monoclinic Zn<sub>3</sub>Cd<sub>2</sub>S<sub>3</sub>Se<sub>2</sub> (Cm)
functional: revPBE+D3(BJ)
remark: doubtful: it includes the strain energy of another functional's geometry
alloy formation enthalpy from the Cm parent compounds Cd<sub>5</sub>S<sub>3</sub>Se<sub>2</sub> and Zn<sub>5</sub>S<sub>3</sub>Se<sub>2</sub>: 7.568 meV atom⁻¹